Computed values

Crystal, System, Functional, Largest displacement of an atom of the sheet [Å], Net spin moment [μB]
one HF molecule on free-standing monolayer h-BN with a pyrene-shaped 16-atom pore (four fused rings) whose 10 edge atoms are each terminated by one H, "the relaxed defect's two sides differ, and one is called the upper, in its physisorption well on the way out below", r2SCAN+rVV10, 0.40, 0.00